Simulation summary

According to r2SCAN ΔSCF on r2SCAN+rVV10 geometries, a surface Zn atom (bonded to 4 O; 1.3 Å below the adsorbate-free surface's top heavy atom; Zn-O 1.95 to 2.11 Å; one of 2 alike) beside the adsorbed product of the step O-H* + O-GaMe2* → (O)2GaMe* + CH4 (earlier: GaMe3 binds at O-H and loses Me as CH4) on hydroxylated wurtzite ZnO(0001), with 5.6 bridging OH per nm² (coverage 0.92 per nm²) (remark: its lab check passed, but had no case like this; the slab has an unscreened polarization field; the slab's own field lowers the top's lines by roughly 0.2 eV against the substrate's; the product may have lower forms) has a ΔBE(Zn 2p3/2) vs. the substrate peak of 0.58 eV and a Zn 2p3/2 initial-state shift vs. the substrate line of 0.38 eV.